{"compound": "amorphous In-Ga oxide (In:Ga = 3:1)", "system": "O atom (of a hydroxyl; neighbours In at 2.18 Å (which has 6 O), In at 2.20 Å (5 O), In at 2.33 Å (6 O); H at 0.971 Å; 0.97 Å from the defect) at interstitial H (charge +1; as a hydroxyl; nearest metals In at 2.7 Å, In at 2.7 Å, In at 2.8 Å, Ga at 3.1 Å and In at 3.5 Å), 1 eV broadening, energy scale calibrated to ZnO's measured peak", "method": "r²SCAN with a full core hole", "remark": "such values missed their lab check; a learned potential made the glass", "leading-edge position of the O K-edge XAS at σ_abs = 0.25 Mb [eV]": 533.62, "E_centroid (O K-edge XAS, 528–548 eV) [eV]": 539.30, "oxygen K-edge absorption peak energy (1st of 2 peaks) [eV]": 535.8, "photon energy of O K-edge absorption peak 2 of 2 [eV]": 539.0}
{"compound": "polar orthorhombic (Pca21) ZrO2 with Si on 3.12% of the cation sites and Ti on 3.12% of the cation sites", "system": "stress-free, one quasi-random Zr30SiTiO64 cell, single domain, axis 1 the long one and 3 along the polarization as counted from fluorite", "method": "DFT (PBEsol)", "remark": "not checked against measurements; the polar phase is strongly distorted", "d31 [pm/V]": -0.8, "d32 [pm/V]": -5.1, "d15 [pm/V]": -3.4, "d24 [pm/V]": 17.8}
{"compound": "amorphous InGaZnO_x (In/Ga/Zn molar ratio 1/2/1)", "system": "Ga atom (with a share of the trapped electrons; neighbours O at 1.95, 2.01 and 2.14 Å; nearest metal Zn at 2.51 Å; 1.68 Å from the defect) at an O vacancy (charge 0; the missing O was bonded to 1 In, 1 Ga and 1 Zn; nearest metals Ga at 1.7 Å, Zn at 1.7 Å, In at 2.9 Å, Ga at 3.1 Å and Ga at 3.2 Å)", "method": "LAK ΔSCF on r²SCAN geometries", "remark": "not checked against measurements; a learned potential made the glass; includes a lasting rearrangement of the glass", "Ga 2p core-level binding energy shift relative to the Ga average in the defect-free film [eV]": -0.04}
{"compound": "interstitial H near the HfSiO4/Si(001) interface", "system": "4.1 Å into the amorphous HfSiO4 from interface 2, the lower (001) face of Si against HfSiO4, bonded to 1 O at charge +1, bonded to 1 Hf + 1 Si at charge -1", "method": "hybrid DFT (HSE06)", "remark": "one site in one model; one charge is only metastable; includes a wider rearrangement of the stack; this method missed its lab check; includes rebonding", "configuration coordinate displacement ΔQ for the +1/-1 transition [amu^½ Å]": 36.4}
{"compound": "(100)-oriented Si slab with a 2×1 reconstruction and every dimer atom singly terminated by H", "system": "recoil ejection of SiH from the surface, group recoil of SiH at polar 50° from the outward normal, random open azimuth, Si of the group 1.39 Å below the topmost atom with 3 bonds to surface Si atoms, 1.18 nm² slab cell, 0 K", "method": "PBEsol on r²SCAN geometries", "remark": "the same calculation in r2SCAN missed its lab check on differences between elements' cohesive energies", "frozen-geometry removal energy E_rem of neutral SiH [eV]": 7.16}
{"compound": "m-HfO2(-111) surface with mixed hydroxylation, 2.3 bridging and 2.3 terminal OH per nm²", "system": "reaction O-H* + O-Zr(OH)3* → (O)2Zr(OH)2* + H2O (condensation; following O-H* + ZrCl4 → O-ZrCl3* + HCl and then O-ZrCl3* + H2O → O-ZrCl2(OH)* + HCl and then O-ZrCl2(OH)* + H2O → O-ZrCl(OH)2* + HCl and then O-ZrCl(OH)2* + H2O → O-Zr(OH)3* + HCl; the grafted Zr is bonded to two O and one OH of the surface), surface cell area 1.31 nm²", "method": "RPBE//r²SCAN+rVV10", "remark": "not checked against measurements", "activation barrier [eV]": 0.99, "ΔE‡_rev (adsorbed products) [eV]": 0.12, "overall energy barrier including desorption (largest rise from any state to a later one) [eV]": 1.68}
{"compound": "Al4Sb3As", "space_group": "P-43m", "system": "Mn on Al's site, an ordered alloy, with the pure elements as reservoirs", "method": "hybrid DFT (HSE06)", "remark": "not converged with the cell's size; a hybrid suits this metal reservoir poorly; not checked against measurements", "defect formation energy at the valence band maximum (q = 0) [eV]": 0.65}
{"compound": "bilayer of GaSe-type GaInSe2 (Se-In-Ga-Se from the bottom) on GaSe-type GaInSe2 (Se-Ga-In-Se from the bottom) in AbbA AccA stacking", "system": "stacking sequence read from the bottom up, capital letters denote anions", "method": "HSE06-D3(BJ) on r²SCAN+rVV10 geometries", "remark": "not checked against measurements; sensitive to the layer spacing, which this method didn't relax", "total energy relative to AbbA BaaB stacking [meV per unit cell]": 113.85}
{"compound": "SiH4/Ir(211) with 1.6 acac nm⁻² preadsorbed", "system": "1.82 nm² cell, acac: acetylacetonate", "method": "rev-vdW-DF2", "remark": "this method missed its lab check on clean surfaces; the layer rearranges into a lower form than its reference; it may split as it lands; the search may have missed a lower arrangement of the layer", "adsorption energy (negative values indicate binding) [eV]": -0.23}
{"compound": "adsorbate-free Al(111) surface", "system": "ordered monolayer of the phosphonic acid C11H25O3P (R-PO(OH)2 → RPO3H* + ½ H2, R = undecyl), surface density 4.15 molecules per nm², 2 in each cell", "method": "rev-vdW-DF2", "remark": "this kind of calculation missed its lab check; such tilts were far too large", "mean tilt angle θ of the tails relative to the surface normal [degrees]": 42}
{"compound": "alpha-quartz silica", "system": "complex of a lithium interstitial and hafnium replacing silicon (Li_i–Hf_Si), charge 0, spin 1/2, about C2 symmetry, nucleus: O with 1 Si at 1.60 Å and 1 Hf at 1.94 Å, 1.94 Å from the atom with the most spin, mean of 2 alike", "method": "hybrid DFT (HSE06)", "remark": "this charge is never the stable one", "isotropic hyperfine interaction with the oxygen-17 nucleus [MHz]": -6.01, "¹⁷O anisotropic HFCC A_aniso (A∥ = A_iso + 2A_aniso) [MHz]": -1.09, "CQ(¹⁷O) [MHz]": -2.66, "quadrupole asymmetry parameter": 0.04, "spin density integrated over the atom's Voronoi cell [electrons]": 0.041, "Ns↑ − Ns↓ in the atom's PAW sphere [electrons]": 0.001}
{"compound": "one C atom interacting with a free-standing 1H-MoS2 monolayer containing one V_S on its top face", "system": "where it lands from above", "method": "HSE06-D3(BJ) on r²SCAN+rVV10 geometries", "calculated gap between the highest occupied and lowest unoccupied states at Γ for a sheet supercell of 80 atoms [eV]": 1.57}